Calculated properties

When a neutral missing niobium atom ($\mathrm{v_{Nb}}$) (4-fold site) in Nb$_5$Si$_2$P in Fmmm, orthorhombic (32-atom supercell, referenced to the pure elements) is calculated with r2SCAN+D3(BJ), the energy of formation is 2.1 eV.

We ran MACE-MPA-0 (machine-learned potential) on a neutral missing oxygen atom ($\mathrm{v_{O}}$) (next to 4 Zn) in ordered Mg$_{0.2}$Cd$_{0.4}$Zn$_{0.4}$O in I$\bar{4}$m2, tetragonal (50-atom supercell, referenced to the pure elements) and found that its energy of formation is 4.2 eV.

We ran r2SCAN meta-GGA on a neutral titanium-on-aluminum antisite defect ($\mathrm{Ti_{Al}}$) (site 4 of 6) in Ti$_3$TaPt$_2$Al$_6$ in Imm2, orthorhombic (24-atom supercell, referenced to the pure elements) and found that its energy of formation is 0.9 eV.

We ran DFT (PBEsol) on a neutral As vacancy in Ba2ZnAsSb in P21/m (30-atom cell, from the pure elements) (remark: doubtful: it relaxed to a cell whose proportions differ from the given one's by over 8%) and found that its energy of formation is 2.1 eV.

We ran DFT-LDA on a neutral arsenic-on-phosphorus antisite defect ($\mathrm{As_{P}}$) in ordered GaP$_{0.5}$As$_{0.25}$Sb$_{0.25}$ in P$\bar{4}$m2, tetragonal (32-atom supercell, referenced to the pure elements) (remark: doubtful: it includes the strain energy of another functional's geometry) and found that its energy of formation is 0.0 eV.

When a neutral interstitial nitrogen atom ($\mathrm{N_{i}}$) in Ca$_8$PdAu$_5$ in I$\bar{4}$, tetragonal (28-atom supercell, referenced to the pure elements) is calculated with rSCAN (remark: doubtful: it includes the strain energy of another functional's geometry), the energy of formation is -0.7 eV.

We ran DFT (PBEsol) on a neutral missing cobalt atom ($\mathrm{v_{Co}}$) in SmCoIn$_5$ in P4/mmm, tetragonal (28-atom supercell, referenced to the pure elements) (remark: not the ground state) and found that its energy of formation is 0.7 eV.

When a neutral missing aluminum atom ($\mathrm{v_{Al}}$) (site 5 of 6) in Al$_6$PAs$_3$Sb$_2$ in P3m1, trigonal (48-atom supercell, referenced to the pure elements) is calculated with AM05 (remark: doubtful: it includes the strain energy of another functional's geometry), the energy of formation is 2.8 eV.

We ran DFT-LDA on a neutral Ag-on-In antisite (next to 9 Ag and 3 In) in Ag5In4 in P-1 (36-atom cell, In-rich) (remark: doubtful: it includes the strain energy of another functional's geometry) and found that its energy of formation is 0.1 eV.

We ran DFT (PBEsol) on a neutral missing nickel atom ($\mathrm{v_{Ni}}$) (site 4 of 9) in Fe$_3$Co$_3$PdNi$_9$ in Pm, monoclinic (32-atom supercell, referenced to the pure elements) and found that its energy of formation is 1.6 eV.

When a neutral cadmium-on-aluminum antisite defect ($\mathrm{Cd_{Al}}$) (site 1 of 2) in CdAl$_2$SnO$_6$ in R3, rhombohedral (40-atom supercell, referenced to the pure elements) is calculated with PET-OMat-S (machine-learned potential), the energy of formation is 6.7 eV.

When a neutral missing manganese atom ($\mathrm{v_{Mn}}$) in stannite CuMn$_2$InSe$_4$ (32-atom supercell, referenced to the pure elements) is calculated with DFT (PBEsol), the energy of formation is 1.3 eV.

When neutral interstitial calcium ($\mathrm{Ca_{i}}$) in SrCaNI in R3m, rhombohedral (28-atom supercell, referenced to the pure elements) is calculated with r2SCAN+rVV10, the energy of formation is 4.4 eV.

We ran HSE06 hybrid DFT on a neutral Ti vacancy (site 2 of 3) in Ti3PtSi4 in Pm (32-atom cell, from the pure elements) (remark: doubtful: it includes the strain energy of another functional's geometry) and found that its energy of formation is 2.0 eV.

When a neutral titanium-on-lanthanum antisite defect ($\mathrm{Ti_{La}}$) in BaLaTi$_2$O$_5$ in P4/mmm, tetragonal (36-atom supercell, referenced to the pure elements) is calculated with DFT (PBEsol), the energy of formation is 3.3 eV.

When a neutral Pt-on-Zn antisite (site 1 of 5) in Sr2PtZn7 in P-4m2 (30-atom cell, from the pure elements) is calculated with r2SCAN+SOC (remark: doubtful: it includes the strain energy of another functional's geometry), the energy of formation is -1.1 eV.

We ran TM on a neutral missing selenium atom ($\mathrm{v_{Se}}$) (site 1 of 2) in NbW$_3$S$_4$Se$_4$ in P$\bar{6}$m2, hexagonal (36-atom supercell, referenced to the pure elements) (remark: doubtful: it includes the strain energy of another functional's geometry) and found that its energy of formation is 3.3 eV.

We ran r2SCAN meta-GGA on neutral interstitial aluminum ($\mathrm{Al_{i}}$) in Ir$_2$Al$_3$ in P$\bar{3}$m1, trigonal (45-atom supercell, Al-rich conditions) (remark: doubtful) and found that its energy of formation is -1.1 eV.

When a neutral Ag-on-Rh antisite in YRhAuAg in Pmmm (32-atom cell, from the pure elements) is calculated with r2SCAN meta-GGA, the energy of formation is 1.7 eV.

We ran rev-vdW-DF2 on a neutral Si vacancy in Nb2PtSi2 in P4/mbm (30-atom cell, from the pure elements) (remark: doubtful: it includes the strain energy of another functional's geometry) and found that its energy of formation is 1.5 eV.

When a neutral interstitial boron atom ($\mathrm{B_{i}}$) in Sr$_3$Zn$_8$Ga$_3$ in C2/m, monoclinic (28-atom supercell, referenced to the pure elements) is calculated with r2SCAN+SOC (remark: doubtful: it includes the strain energy of another functional's geometry), the energy of formation is 0.3 eV.

We ran rVV10 on a neutral missing tellurium atom ($\mathrm{v_{Te}}$) in HgTeSe$_2$ in C2/m, monoclinic (36-atom supercell, referenced to the pure elements) (remark: doubtful) and found that its energy of formation is 0.9 eV.

When a neutral gallium-on-arsenic antisite defect ($\mathrm{Ga_{As}}$) (site 3 of 6) in In$_6$GaPAs$_6$ in P1, triclinic (42-atom supercell, referenced to the pure elements) is calculated with DFT-LDA (remark: doubtful: it includes the strain energy of another functional's geometry), the energy of formation is 1.7 eV.

When a neutral missing hafnium atom ($\mathrm{v_{Hf}}$) (site 2 of 2) in Hf$_2$Zr$_2$NbS$_{10}$ in P3m1, trigonal (45-atom supercell, referenced to the pure elements) is calculated with r2SCAN+rVV10 (remark: doubtful: it includes the strain energy of another functional's geometry), the energy of formation is 7.8 eV.

We ran HSE06 hybrid DFT on a neutral missing antimony atom ($\mathrm{v_{Sb}}$) in YPd$_2$Sb in P6$_3$/mmc, hexagonal (32-atom supercell, referenced to the pure elements) (remark: doubtful: it includes the strain energy of another functional's geometry) and found that its energy of formation is 3.0 eV.

We ran DFT (PBEsol) on a neutral missing calcium atom ($\mathrm{v_{Ca}}$) in ordered Sr$_{0.5}$Ca$_{0.5}$S$_{0.5}$Se$_{0.5}$ in R3m, rhombohedral (28-atom supercell, referenced to the pure elements) and found that its energy of formation is 7.0 eV.

We ran DFT (PBEsol) on a neutral missing nitrogen atom ($\mathrm{v_{N}}$) in Sr$_5$IrSnN$_2$ in P4/mmm, tetragonal (36-atom supercell, referenced to the pure elements) (remark: not the ground state) and found that its energy of formation is 2.2 eV.

We ran DFT-LDA on a neutral Li interstitial in Y6VO12 in R-3 (38-atom cell, from the pure elements) (remark: doubtful: it includes the strain energy of another functional's geometry) and found that its energy of formation is -3.5 eV.

When a neutral missing aluminum atom ($\mathrm{v_{Al}}$) in Ti$_2$MnFeRh$_2$Al$_2$ in P$\bar{4}$m2, tetragonal (32-atom supercell, referenced to the pure elements) is calculated with SevenNet-0 (machine-learned potential), the energy of formation is 2.8 eV.

When neutral interstitial boron ($\mathrm{B_{i}}$) in La$_3$Rh$_9$B$_2$Ge in P$\bar{3}$m1, trigonal (30-atom supercell, referenced to the pure elements) is calculated with DFT (PBEsol), the energy of formation is 0.4 eV.

When a neutral missing nitrogen atom ($\mathrm{v_{N}}$) (site 6 of 8) in ordered In$_{0.375}$Ga$_{0.625}$N in Pm, monoclinic (32-atom supercell, referenced to the pure elements) is calculated with r2SCAN meta-GGA, the energy of formation is 2.7 eV.

We ran rSCAN on a neutral missing cobalt atom ($\mathrm{v_{Co}}$) in cattierite (CoS$_2$) (24-atom supercell, Co-rich conditions) (remark: doubtful: it includes the strain energy of another functional's geometry) and found that its energy of formation is 1.6 eV.